DFT results

## Zn3SSe2 (P3m1), Te substituting for S (site 2 of 2), 1 in 8
DFT-HSE06 results
calculated max. energy gap near EF: 2.513 eV
calculated HOMO-LUMO energy gap ΔEHL: 2.513 eV

## chalcopyrite ZnSiP2 (I-42d)
evGW0@r²SCAN results
calculated max. energy gap near EF: 2.054 eV
calculated HOMO-LUMO energy gap ΔEHL: 2.054 eV
expt.: band gap 2.07 eV (chalcopyrite, 298 K, pseudodirect, possibly indirect)

## BaTiN₂ (#129), vanadium substituting for Ti, 1 in 8
HISS results
remark: doubtful
calculated max. energy gap near EF: 2.389 eV

## Sn₇ZnO₈ (#38)
r²SCAN+rVV10 results
calculated max. energy gap near EF: 0.832 eV
calculated HOMO-LUMO energy gap ΔEHL: 0.832 eV